crystal & symmetry & case & theory & remark & result \\
\hline
K$_{5}$F$_{3}$Cl$_{2}$ & R$\bar{3}$m & under 3 GPa & LDA & - & harmonic average of the effective mass of holes over crystal directions 1.973 m₀ \\
PbSrTi2O6 & P4mm & - & PBE & doubtful & lattice parameter c 8.182 Å \\